First-principles data

We ran DFT (PBEsol) on monoclinic MgGaInSe2Te2 (space group No. 5) (remark: doubtful) and found that its mean electronic dielectric constant ε_∞ is 8.480 and its zero-frequency electronic refractive index (directional average) is 2.912.